Calculated properties

La2YPt4Ga3 (space group C222), neutral Y antisite on the La site, 30-atom cell by PBEsol -> near-Fermi-level density of states (DOS, window half-width ≈ 0.4 eV) 0.637 states/eV per atom
Hf3ZrS7Te (space group P3m1), substitutional Y impurity at the Zr site, 1 in 4 by rVV10 -> near-Fermi-level density of states (DOS, window half-width ≈ 0.4 eV) 0.176 states/eV per atom
(010) Ir7Rh3 surface (space group C2/m), 7.6 Å film by PBEsol -> work function 5.55 eV
Y2CuAl3 (space group P3m1), substitutional Ni impurity at the Cu site, 1 in 4 by PET-OMat-S (machine-learned potential) -> substitutional energy -0.17 eV
Zr3AlS (space group Cmcm), neutral Zr-site vacancy (15-fold site), 30-atom cell by HSE06 -> near-Fermi-level density of states (DOS, window half-width ≈ 0.4 eV) 0.514 states/eV per atom
ZnAlSbTe (space group R3m) by PET-OMAD-S (machine-learned potential) (remark: without LO-TO splitting) -> highest Γ-point phonon frequency 319 cm⁻¹
(010) AgCdInS3 surface (space group Cm), 8.1 Å film by LDA -> calculated direct gap Eg,dir 1.210 eV
TaW4S9Te (space group R3m), neutral Te antisite on the W site (site 1 of 4), 45-atom cell, from the pure elements by rVV10 -> defect formation enthalpy ΔHf 5.36 eV
(100) Ca2AlF8 surface (space group C2/m), 4.4 Å film by HISS (remark: doubtful: the average over energy may be far from the value at the Fermi level itself, and can even change the other way) -> near-Fermi-level density of states (DOS, window half-width ≈ 0.2 eV) 0.499 states/eV per atom
Nb2Fe (space group I4/mmm) by PBEsol+DMFT -> maximum long-time d-shell magnetic moment in the paramagnetic phase 0.699 μB, largest equal-time local magnetic moment of any d shell 1.883 μB
Pt3Ge2Si2 (space group P-1), substitutional Sb impurity at the Ge site, 1 in 10 by r2SCAN -> lattice constant a 3.827 Å, b 5.129 Å, c-axis length 6.439 Å, average of the 5 shortest interatomic distances from the doping site 2.636 Å, change in average atomic volume 1.330 %
Sr4Te3 (space group C2/m) by PET-OMAD-S (machine-learned potential) -> volume per atom 39.9 Å^3/atom